N at the coincidence interface of Mo(110) with Ti-terminated TiN(111) (one solute atom per 0.98 nm², matched at 14:13 surface cells, rotated by 0.8°, TiN strained by 0.2% and -2.7%) was studied in r²SCAN (remark: not checked against measurements; an idealized interface, with no sites tried inside the TiN), where its free-surface segregation energy from an interstitial site in bulk Mo (negative if bound) (solute on the Mo fracture surface) equals -2.53 eV.
the third transition state in the aqueous cleavage of the Ge-O bond of Ge(OH)2F-OGe(OH)3 (a cluster model of GeO2) by acid hydrolysis with H3O⁺ (3 further explicit waters, etchant at 1 mol/L, associative path; at this point: H transfer) was studied in ωB97M-V/SMD//B3LYP-D4, where its Ge-O Wiberg bond order (bond to the leaving group) equals 0.48, its intrinsic atomic orbital charge on the central Ge equals 1.78 e and its intrinsic atomic orbital charge on the leaving O equals -0.87 e.
Within optB88-vdW//rev-vdW-DF2, RuCl3 adsorbate on RuAl(100), Al-terminated (remark: the same calculation in rev-vdW-DF2 missed its lab check; a bond is so stretched that an adsorbate may be little more than its pieces; some starts fell apart, so it may be short-lived) is found to have an adsorption energy (negative if bound) of -6.00 eV and a formation energy (against Ru(s), HCl(g) and H2(g)) of -3.55 eV.
the water-solvated [YF3(H2O)4] complex (capped octahedral, singlet) was studied in ωB97M-V/SMD//B3LYP-D4 with 12 explicit outer waters, where its total intrinsic atomic orbital charge on the outer waters equals 0.14 e.
low-density amorphous InGaZnO4 (mass density 5.53 g/cm³) containing an H_i defect (32 sampled electron trap sites, E_F at the CBM) was studied in r²SCAN (remark: a learned potential made the glass), where its share of sites whose stable charge is +1 equals 100 %.
Within transition-state theory on optB88-vdW//r²SCAN+rVV10, the reaction [CH2O3S]H* + RuO4 → [CH2O3S]ORuO2(OH)* at a full inhibitor layer of methanesulfonic acid (bound by MeSO3H + NH2* → CH3SO3* + NH3; 3.4 per nm²), less one molecule per cell, on a-Si3N4 with 4.3 NH2/nm² and 4.3 NH/nm² (1.16 nm² periodic slab, gas held at 10 Pa) (remark: not checked against measurements; an unconfirmed saddle; its edge-sharing tetrahedra may be unusually reactive; one patch of a glass that a learned potential made; the slab has a lower form; with estimated vibrations) is found to have a Arrhenius activation energy of the reaction from the adsorbed state (250 °C) of 1.29 eV, a log10 of the rate constant of the reaction from the adsorbed state in s⁻¹ (250 °C) of -0.9, a log10 of the reverse rate constant in s⁻¹ (250 °C) of -0.8 and a log10 of the reaction probability per collision (250 °C) of -9.9.
The Ta_{Sn} defect in rutile SnO2 in P42/mnm, #136 (+1 charge state, 1 × 10²⁰ defects per cm³, at 300 K within the relaxation time approximation, excluding scattering by free carriers) was studied in HSE06 (partly with r²SCAN force constants) + T-matrix and Boltzmann transport (remark: the same calculation in r2SCAN missed its lab check on dopants that give free carriers; the defect's scattering is probably a little low), where its phonon frequency (below which 50% of the heat is carried) equals 2.8 THz and its phonon mean free path (below which 50% of the heat is carried) equals 73 nm.
Within r²SCAN ΔSCF, an In atom (neighbours O at 2.14, 2.27, 2.28, 2.33 and 2.33 Å; H at 1.79 and 2.40 Å; nearest metal Ga at 3.05 Å; 1.79 Å from the defect) at an O vacancy holding two H (charge 0; as two H on metals; the missing O was bonded to 1 In, 2 Ga and 1 Zn; nearest metals Zn at 1.9 Å, Ga at 2.0 Å, In at 2.2 Å, Ga at 3.0 Å and Ga at 3.2 Å) in amorphous mixed oxide of indium, gallium and zinc in the atomic proportions 1:2:1 (remark: not checked against measurements; a learned potential made the glass; includes a lasting rearrangement of the glass) is found to have a core-level In 3d binding-energy shift (relative to its element's mean in the defect-free film) of -0.15 eV.
Within HSE06, an O vacancy near the o-Hf0.5Zr0.5O2(100)/a-SiO2 interface (1.9 Å into the amorphous SiO2 from interface 1, at a site bonded to 2 Si, Fermi level at the VBM of orthorhombic Hf0.5Zr0.5O2, against O2 molecules) (remark: one site in one model; not checked against measurements) is found to have a formation energy (charge +1) of 3.72 eV and a formation energy (charge 0) of 4.87 eV.
Within rev-vdW-DF2//r²SCAN+rVV10, the reaction AlMe2(OiPr) → AlC4H10O* + CH3* (AlMe2(OiPr) = isopropoxodimethylaluminium) on amorphous SiO2 film surface with an areal OH density of 4.1/nm² (slab cell with a surface area of 1.45 nm²) (remark: r2SCAN+rVV10 missed its lab check on barriers; one patch of a glass that a learned potential made; the adsorbed and transition states count from slightly different forms of the surface; the slab has a lower form) is found to have an activation barrier (from the adsorbed state) of 3.55 eV.
Within r²SCAN ΔSCF, the (S_{O} + H_{i}) complex in baddeleyite-type HfO2 (charge -1, on the O site with 3 Hf at 2.04 to 2.14 Å, atom: Hf with 1 H at 1.91 Å, 6 O at 2.04 to 2.38 Å and 1 S at 2.38 Å, 1.9 Å from the defect) (remark: such values missed their lab check, which had only other elements; the frozen core may make Hf's shifts 10 to 20% too large) is found to have a core-level Hf 4f binding-energy shift (relative to the perfect crystal) of -1.02 eV, an initial-state part of the Hf 4f shift (relative to the perfect crystal) of -0.73 eV and a final-state (screening) part of the Hf 4f shift (relative to the perfect crystal) of -0.29 eV.
Within optB88-vdW//rev-vdW-DF2, cleavage of a bond to Cl in SiClN(C(CH3)(NCH3))(CH3)* forming SiN(C(CH3)(NCH3))(CH3)* and Cl* on NiSi(111) terminated by a mixed Ni/Si layer (remark: the same calculation in rev-vdW-DF2 missed its lab check; the surface itself rearranges) is found to have an activation barrier from the adsorbed reactant of 0.17 eV.
The reaction HfCp2Me2 → C12H15Hf* + H* (by C-H scission; HfCp2Me2 = bis(cyclopentadienyl)dimethylhafnium) at a full inhibitor layer of pyridine (bound by pyridine → pyridine*; 2.5 per nm²), less one molecule per cell, on bare ruthenium(0001) (slab cell with a surface area of 1.57 nm²) was studied in r²SCAN+rVV10, where its reacting C-H distance at the transition state equals 1.42 Å, its reacting H-Ru distance at the transition state equals 1.68 Å and its reacting C-Ru distance at the transition state equals 2.10 Å.
The initial uptake of tricarbonyl(trimethylenemethane)ruthenium after the inhibitor (dimethylamino)trimethylsilane (100 Pa; a layer with a one-molecule gap in each cell wherever it stays) on Si0.5Ge0.5(100)-(2×1), with one H on each dimer atom versus amorphous SiO2 with 4.1 OH per nm² (precursor partial pressure 10 Pa) was studied in transition-state theory on optB88-vdW//r²SCAN+rVV10 (no better than guessing on published processes) (remark: r2SCAN+rVV10 missed its lab check on sticking probabilities; first steps on ideal surfaces, not a film's selectivity; one patch of a glass that a learned potential made; the reference surface relaxed to a lower form; the slab has a lower form; this approach missed its lab check on selectivity; uptake on H-terminated SiGe is rough; uptake on SiO2 is rough), where its log10 of the uptake rate on H-terminated SiGe over that on SiO2 (150 °C) equals -0.2.
Within BEEF-vdW on rev-vdW-DF2 geometries, an ordered monolayer of the phosphonic acid C12H27O3P (R-PO(OH)2 → RPO3H* + H*, R = dodecyl, H* on a surface anion) on bare rutile TiO2(110) (molecular coverage 2.61 nm⁻², 1 per periodic cell) (remark: this kind of calculation missed its lab check; sensitive to the slab's thickness; such changes were mostly too negative) is found to have a change in work function on coating (the step in the vacuum level, with no band bending) of -1.09 eV.
Within rev-vdW-DF2//r²SCAN+rVV10, SiH4 adsorbed on bare copper(111) (slab cell with a surface area of 0.88 nm²) (remark: this method missed its lab check on desorption) is found to have a molecular adsorption energy (negative if bound) of -0.22 eV.
Within HISS, the v_{Si} defect in zinc-blende SiGe in F-43m, #216 (chemically ordered alloy, total spin moment of 3 μ_B in the -1 charge state and 2 μ_B in the -2 charge state) (remark: the spin is unsure; such values missed their lab check) is found to have a vertical photoionization energy (electron release from charge -2) of 0.38 eV, a vertical emission energy if radiative (hole capture at charge -2) of 0.97 eV and a vertical photoionization energy (hole release from charge -1) of 1.34 eV.
the gas-phase dissociative ionization e⁻ + HNEt2 → CH3CHNHCH2CH3 + H⁺ + 2 e⁻ (parent molecule: diethylamine) was studied in r²SCAN-D4//ωB97X-D3(BJ), where its thermochemical threshold energy at 0 K equals 17.24 eV.
gaseous GeCl4(py) (name: tetrachloro(pyridine)germanium) was studied in r²SCAN-D4//ωB97X-D3(BJ) (remark: not checked against measurements), where its vertical ionization energy equals 9.46 eV, its vertical electron affinity equals 0.89 eV, its adiabatic electron affinity (the anion is in loosely held pieces) equals 2.22 eV and its anion vertical detachment energy (the anion is in loosely held pieces) equals 3.87 eV.
the reaction of adsorbed Si2H6 with adsorbed Cl to form adsorbed SiH3SiH2 and HCl on silicon-terminated RhSi(011) (MnP-type structure with b < a < c) was studied in rev-vdW-DF2 (remark: this method missed its lab check; a lower minimum lies just before the saddle; further bonds break past the saddle), where its activation barrier from the separately adsorbed reactants equals 1.05 eV.
Within LC-ωPBE-D3(BJ)/SMD//B3LYP-D4 with no outer waters, the aqueous conversion of [Zn(C3H6NO2)(H2O)4]⁺ (octahedral, singlet, ligand bound by 1 amine N and 1 carboxyl O) to [Zn(C3H6NO2)(H2O)3]⁺ (trigonal bipyramidal, singlet, ligand bound by 1 amine N and 1 carboxyl O) (balanced by liquid water; ligand, in any protonation state: L-alaninate) (remark: not checked against measurements) is found to have a standard Gibbs energy change at 25 °C of -0.4 kJ/mol.
Al(acac)(CH3) adsorbed on Al-terminated θ-CuAl2(001) (acac: acetylacetonate) was studied in r²SCAN+rVV10//rev-vdW-DF2 (remark: the same calculation in rev-vdW-DF2 missed its lab check), where its formation energy (against Al(s), CH4(g), H2O(g) and H2(g)) equals 2.96 eV.
a pair of neutral Co and Ag atoms in vacuum (lowest state found, E_int/V_nn, with V_nn the nuclear repulsion energy) was studied in scalar-relativistic r²SCAN (remark: not checked against measurements; r2SCAN's free Co atom has a configuration that isn't the lowest in CCSD(T)), where its screening function (1.6 Å apart) equals 0.000698, its screening function (1.8 Å apart) equals 0.000185, its screening function (2 Å apart) equals -6.6e-05 and its screening function (2.2 Å apart) equals -0.000180.
Within LDA, o-HfO2 (Pca21) with 12.5 cation % Y filled layer by layer into adjacent cation planes stacked along [001] and compensating vacancies at 3.12% of the O positions (fully relaxed (zero stress), Hf28Y4O62 supercell, single ferroelectric domain, Voigt axes 1 ∥ long lattice vector and 3 ∥ P counted from fluorite) (remark: not checked against measurements; a more distorted form of the stress-free polar phase is lower) is found to have an elastic constant C11 of 391 GPa, an elastic constant C22 of 396 GPa, an elastic constant C33 of 389 GPa, an elastic constant C23 of 140 GPa, an elastic constant C13 of 129 GPa and an elastic constant C12 of 163 GPa.
the aqueous species Ti(SO4)(H2O)5²⁺ (pentagonal bipyramidal, singlet, ligand bound by 2 sulfuryl O; ligand, in any protonation state: sulfate) was studied in B3LYP-D4/C-PCM with 12 explicit outer waters (remark: a species may have a lower form), where its mean bond length from Ti to the ligand's sulfuryl O equals 2.042 Å, its mean bond length from Ti to water equals 2.035 Å, its number of hydrogen bonds donated to the outer waters equals 8 and its number of hydrogen bonds accepted from the outer waters equals 4.
Within HSE06 on r²SCAN geometries, Si on As's site at the coherent twin boundary on (111) in InAs in F-43m (a rotation twin, charge -1) (remark: not checked against measurements) is found to have a segregation energy (on the site nearest the fault plane, negative if bound, from the side of the polar fault on which the guest's energy is lower) of 0.023 eV and a segregation energy (on the lowest site near the fault, negative if bound, from the side of the polar fault on which the guest's energy is lower) of 0.006 eV.
Within ωB97X-D3(BJ), gaseous ZrCl(OMe) (name: chloro(methoxo)zirconium) (remark: a ground state's spin is unsure) is found to have a Zr-Cl distance of 2.385 Å, a Zr-O distance of 1.910 Å and a Cl-Zr-O angle of 144 degrees.
A W atom (bonded to 2 O at 2.04 to 2.07 Å and 6 W at 2.64 to 3.12 Å; in the electrode's outer plane that the polarization points towards) in a stack of W(001)/orthorhombic Hf0.5Zr0.5O2/W(001) stack with 6.0 extra O atoms per nm² was studied in PBEsol ΔSCF on r²SCAN geometries (remark: atoms' shifts narrowly missed their lab check; one small model of the interface; the stack has a lower, rebuilt form), where its core-level W 4f7/2 binding energy (from the Fermi level, calibrated to one measured line) equals 31.39 eV, its core-level W 4f binding-energy shift (relative to the mean line inside the electrode) equals 0.34 eV, its initial-state part of the W 4f shift (relative to the mean line inside the electrode) equals 0.45 eV and its final-state (screening) part of the W 4f shift (relative to the mean line inside the electrode) equals -0.11 eV.
Within r²SCAN+rVV10, a free-standing (110) film of 8 cation layers cut from monoclinic (P21/c) Hf0.5Zr0.5O2 (Hf and Zr in alternate planes, with 3 × (O replaced by NH) on each face per 38 Å² cell) (remark: not checked against measurements) is found to have a spacing between cation layers 1 and 2 (counted from the surface, mean of both faces) of 1.360 Å, a spacing between cation layers 2 and 3 (counted from the surface, mean of both faces) of 2.152 Å, a spacing between cation layers 3 and 4 (counted from the surface, mean of both faces) of 1.476 Å and a spacing between cation layers 4 and 5 (counted from the surface, mean of both faces) of 2.142 Å.
H2O2 adsorbed on Si(111), with one CH3 on each top Si atom (coverage 0.87 per nm², reacted: split into OH2 (unbound) and O (on Si), 1 O-O and 1 O-H bonds opened and 1 O-H bond formed) was studied in ωB97M-V//r²SCAN+rVV10 (remark: not checked against measurements; other products may be lower), where its reactive adsorption energy from the gas (negative if exothermic) equals -4.56 eV.
SiF4 adspecies on the Si termination of tetragonal WSi2(112) was studied in detailed balance with unit sticking on optB88-vdW//rev-vdW-DF2 (remark: the same calculation in rev-vdW-DF2 missed its lab check on binding energies), where its log10 of the desorption rate constant in s⁻¹ (200 °C) equals 12.3, its log10 of the desorption rate constant in s⁻¹ (300 °C) equals 12.6 and its log10 of the desorption rate constant in s⁻¹ (400 °C) equals 12.8.
the surface reaction CH3NHCH_ads → CH3NHC_ads + H_ads on single-crystal Ir(111) was studied in rev-vdW-DF2 (remark: not checked against measurements), where its reaction energy (each species adsorbed separately) equals -0.24 eV.